Calculated properties

compound  space group  system  functional  remark  result
cubic ScTiFe4  F-43m, cubic  -  PET-OMat-S (machine-learned potential)  -  volume per atom 14 Å³/atom
Ni4N  Pm-3m  +2.4% biaxial strain in the (001) plane, other dimensions held  r2SCAN  doubtful: the cells may be in different spin or electronic states, so their differences needn't come from the stated change  electronic DOS in a window of about ±0.2 eV centered on the Fermi energy 1.123 states/eV per atom; spin polarization around the Fermi energy -69.80 %; largest atomic spin magnetic moment 1.055 μB; E(ε) − E(0) 3.935 meV/atom; mean in-plane stress σ_∥ (positive = tensile) 8.912 GPa
tetragonal Sc2C  I4_1/amd, tetragonal  using the Sc2O cell parameters  r2SCAN  -  average nearest-neighbor distance 2.190 Å; C-site bond length averaged over the 6 nearest neighbours 2.222 Å
hexagonal CaTe  P6_3/mmc, hexagonal  ε_[1-100] = +1%, uniaxial  r2SCAN  without LO-TO splitting  maximum zone-center phonon frequency (no LO-TO splitting) 251 cm⁻¹